Simulation summary

Calculations on the C-vacancy pair (C(O)–V(O)) in HfO₂ in #29 (in its lowest form at each charge) with r²SCAN (remark: not checked against measurements) yield a lowest principal value of the force dipole tensor at defect charge q = -2, Fermi level at the top of the valence band (positive when it dilates the crystal) of 4.5 eV, a median eigenvalue of P_ij for q = -2 and E_F = E_v (positive = lattice expansion) of 7.2 eV and a most positive principal value of the elastic dipole tensor for charge state -2, Fermi level pinned at the VBM (positive for an expansive defect) of 13.5 eV.

With HSE06, we obtain for a Pt substitutional on Si (Pt(Si)) in 4H-SiC (in its lowest form at each charge) (remark: not checked against measurements) a lowest principal value of the force dipole tensor at defect charge q = +1, Fermi level at the top of the valence band (positive when it dilates the crystal) of 7.2 eV, a median eigenvalue of P_ij for q = +1 and E_F = E_v (positive = lattice expansion) of 7.2 eV and a most positive principal value of the elastic dipole tensor for charge state +1, Fermi level pinned at the VBM (positive for an expansive defect) of 11.5 eV.